DFT results

B4PAsSb2 (space group R3m); PBEsol (remark: without LO-TO splitting); highest phonon wavenumber at q = 0 (without LO–TO splitting): 759 cm^-1